Simulation summary

When LaFe₃O₄ [#223] (lattice parameters set to LaAg₃O₄ values) is calculated with HSE, the average DOS within approximately ±0.4 eV of the Fermi level is 0.313 states/eV per atom, the spin polarisation near the Fermi level is -69.14 % and the largest on-site spin moment is 3.581 μB.
When LaNi₃PtAl₆ [#38] (lattice parameters set to LaNi₃PtGa₆ values) is calculated with r2SCAN+rVV10, the average DOS within approximately ±0.4 eV of the Fermi level is 0.406 states/eV per atom.
When Ru₂Ir₉Co [#123] ((001) plane strained biaxially by +1.2%) is calculated with MS1, the average DOS within approximately ±0.4 eV of the Fermi level is 0.882 states/eV per atom and the spin polarisation near the Fermi level is 6.79 %.
When ZrScTi₂Ni₈Al₄ [#139] is calculated with mBEEF, the average DOS within approximately ±0.4 eV of the Fermi level is 0.666 states/eV per atom.
We ran optB88-vdW on B₂NSb [#156] and found that its average DOS within approximately ±0.4 eV of the Fermi level is 0.228 states/eV per atom.
When MnMoAs2 [Pmn21] (spins parallel) is calculated with r²SCAN, the average DOS within approximately ±0.4 eV of the Fermi level is 0.375 states/eV per atom, the spin polarisation near the Fermi level is -14.69 % and the largest on-site spin moment is 3.383 μB.
We ran HSE on ScRhGa [#62] (lattice parameters set to ScRhSi values) and found that its average DOS within approximately ±0.4 eV of the Fermi level is 0.484 states/eV per atom.
When Ag₂NiAu₉ [#12] is calculated with mBEEF, the average DOS within approximately ±0.4 eV of the Fermi level is 0.411 states/eV per atom.
When TiHf₂NbO₈ [#8] (-1.2% uniaxial deformation along [001]) is calculated with r²SCAN (remark: doubtful: the average over energy may be far from the value at the Fermi level itself, and can even change the other way), the average DOS within approximately ±0.4 eV of the Fermi level is 0.541 states/eV per atom.
When NiPtZn₁₀ [#44] is calculated with HSE, the average DOS within approximately ±0.4 eV of the Fermi level is 0.233 states/eV per atom.
When Ta₂Ir₅RuC₄ [#139] is calculated with HSE, the average DOS within approximately ±0.4 eV of the Fermi level is 0.287 states/eV per atom.
When Ir₃Rh₃Pt₂Al₈ [#42] (ordering with Fmm2 symmetry, 57% of pairs unlike) is calculated with LDA+SOC, the average DOS within approximately ±0.4 eV of the Fermi level is 0.282 states/eV per atom.